Computed values

AgGa$_{3}$Sb$_{2}$Te$_{2}$ in P$\bar{4}$m2, No. 115 by r2SCAN+rVV10 with the gap of HSE06, with independent particles => extinction coefficient k of the film at 365 nm 1.53, film RI at 365 nm 3.55
NaScS2 in R-3m by r2SCAN+rVV10 => D$_{calc}$ 2.76 g/cm³, energy relative to competing phases -174 meV per atom, cohesive energy per atom 4.91 eV atom⁻¹
NiSc4N3 in P4mm by DFT (r2SCAN) => calculated band gap 0.0 eV
Sn$_{2}$GeSi in I$\bar{4}$2d, No. 122 by DFT (r2SCAN) => compression modulus 59 GPa
MoFeGe in F$\bar{4}$3m, No. 216 by rev-vdW-DF2 => net spin moment 0.0 μB/atom
LiGaTi$_{2}$O$_{6}$ in P$\bar{3}$1m, No. 162 by DFT (r2SCAN) => cell volume per atom 10 Å³ per atom
GaGeO$_{2}$N in C2/m, No. 12 by DFT (r2SCAN) => D$_{calc}$ 6.03 g/cm³, cohesive energy per atom 4.73 eV atom⁻¹
ZrFePo in F$\bar{4}$3m, No. 216 by DFT (r2SCAN) => formation energy per atom -0.1 eV atom⁻¹